Computed values

- hexagonal Hf3Pt2NiAl3 (#189), +2.4% uniaxial deformation along [0001]: MS2 electronic density of states near the Fermi level (within about 0.2 eV) 0.394 states/eV per atom
- cubic AuSnSb (#215): revTPSS (remark: doubtful) electronic density of states near the Fermi level (within about 0.4 eV) 0.339 states/eV per atom
- tetragonal Nb5Mo (#123): OFR2 electronic density of states near the Fermi level (within about 0.2 eV) 1.181 states/eV per atom
- moganite (silicon(IV) oxide) (#15), strained +4.5% in shear between [010] and [001]: HSE06+BSE binding energy of the lowest zero-momentum exciton 1.103 eV, n_BSE(589 nm) 1.603 [experimental value: unstrained SiO2 (quartz, P3121): refractive index = 1.54 (natural); unstrained SiO2 (α-quartz, P3121): exciton binding energy = 0.6 eV (single crystal, approximate, absorption edge minus first exciton peak)]
- trigonal Rh2In3 (#164): DFT-HSE06 average volume per atom 19.1 A^3/atom
- hexagonal TiMoS2Te2 (#187), biaxially strained by +2.25% in the (0001) plane, cell otherwise fixed: rev-vdW-DF2 net magnetization 0.04 μ_B/atom
- tetragonal YCu2O4 (#88), (001) biaxial strain, ε = +3%: DFT-r2SCAN a-axis lattice constant 5.807 Å, length of lattice vector c 9.404 Å, density 5.864 g/cc, mean distance to the closest neighbouring atom 1.967 Å, min. Cu–1NN distance 1.898 Å, longest Cu bond length in the first coordination shell 1.900 Å
- Tl2Te5 (C2/c): DFT (LDA) electronic density of states near the Fermi level (within about 0.4 eV) 0.432 states/eV per atom
- tetragonal CoNi3 (#139): PET-OMat-S (machine-learned potential) Hill-averaged shear modulus GH 95.81 GPa, Hill-averaged Young's modulus 246.4 GPa, elastic stiffness constant C11 269.5 GPa, elastic stiffness constant C12 153.3 GPa, elastic stiffness constant C13 152.8 GPa, elastic stiffness constant C33 269.1 GPa
- tetragonal Ca2ZrO4 (#139): evGW0@r²SCAN theoretical energy gap 5.25 eV
- HfZrSn2S8 (P2/m), +6.75% shear strain between [100] and [010]: PET-OMat-S+D3(BJ) (machine-learned potential) strain energy per atom 12.43 meV/atom, tangential stress 2.685 GPa
- trigonal HfRuBr6 (#162): r²SCAN+rVV10 (remark: doubtful) hole eff. mass (directional harmonic avg.) 6.583 m_e
- tetragonal Ru2TiNiAl4 (#99): HSEsol theoretical energy gap 0.00 eV
- tetragonal Mn5Fe2Ni3 (#123): PET-OMat-S (machine-learned potential) wavenumber of the lowest-lying optical phonon at the Brillouin zone centre (negative if imaginary) 77.64 1/cm
- B1 indium monoarsenide: DFT (LDA) bulk modulus B 76 GPa [experimental value: bulk modulus = 40.6 GPa (6-coordinate, high-pressure phase)]
- stannic sulfide, 2D sheet, in-plane εxx = εyy = +2.4%: HSE06@PBE conduction band minimum below the vacuum level 5.05 eV